Calculated properties

Crystal & Case & Method & Remark & Upper-limit estimate of log10(k$_∞$ / s⁻¹) at T = 200 °C & Upper-limit estimate of log10(k$_∞$ / s⁻¹) at T = 300 °C & Upper-limit estimate of log10(k$_∞$ / s⁻¹) at T = 400 °C \\
\hline
gas-phase reaction Ru(C6H6)(chd) → Ru(C6H6) + chd & chd: 1,3-cyclohexadiene & a collision-limit estimate on CCSD(T)//PBE0-D3(BJ) & not checked against measurements & -21.1 & -13.9 & -8.9 \\
the gas-phase reaction GaF2Cl → GaFCl + F & - & a collision-limit estimate on r2SCAN-D4//PBE0-D3(BJ) & not checked against measurements & -37.2 & -27.7 & -21.0 \\